DFT results

SrPbBr4 in P4/nmm by LDA (remark: doubtful: it includes the strain energy of another functional's geometry) => ΔH_f -1.64 eV atom⁻¹
ErAgOS in I-4m2 by r²SCAN (remark: doubtful: it includes the strain energy of another functional's geometry) => ΔH_f -1.67 eV atom⁻¹